DFT results

When Ag3TaSSe3 in R3m (-1% biaxial strain in the (11-20) plane) is calculated with PET-OMat-S (machine-learned potential), the E_strain is 0.686 meV/atom and the average in-plane stress (σxx + σyy)/2 (tensile > 0) is -0.373 GPa.

We ran SevenNet-0 (machine-learned potential) on In₃Ag₄SbO₄S₄ in #107 (remark: without LO-TO splitting) and found that its maximum zone-center phonon frequency (no LO-TO splitting) is 508 1/cm.

We ran r2SCAN+SOC on Al₂Ag₂Y in #139 and found that its theoretical VBM–CBM gap is 0.00 eV.

We ran r²SCAN on Cs4Li3AgTi2Te8 in C2 (+1% biaxial strain in the (001) plane) and found that its volume per atom is 37.6 Å3/atom.

When Hf2AuNiCu2In2 in P-4m2 is calculated with HSE, the volume per atom is 16.7 Å3/atom.

We ran HSE on CrInCs₂Cl₆ in #225 (lattice fixed to that of Cs₂InCrBr₆) and found that its average nearest-neighbor distance is 2.807 Å and its average distance from the Cl site to the atoms in its nearest-neighbour shell is 2.397 Å.

We ran PBEsol+SOC on MoTi₂Si₂ in #127 (lattice fixed to that of V₂MoSi₂) and found that its density of states N(E) averaged over approximately EF ± 0.2 eV is 0.450 states/eV per atom.

When Pb4BiSbBr2 in Imma is calculated with SevenNet-l3i5 (machine-learned potential), the E_f is -0.32 eV atom⁻¹.

We ran HSE on Ca3Y2MoO9 in P-3m1 and found that its E_f is -2.85 eV atom⁻¹.

We ran TM on FeBe₅ in #216 ([001] axis strained uniaxially by +3%) and found that its magnetic moment is 0.26 Bohr magnetons per atom.

We ran MACE-MPA-0 (machine-learned potential) on vanadium disulfide in #227 and found that its E_f is -0.79 eV atom⁻¹.

When HgMn₈Ta₃ in #156 is calculated with MACE-MPA-0 (machine-learned potential), the softest optical mode frequency at q = 0 (negative if unstable) is 60.26 1/cm.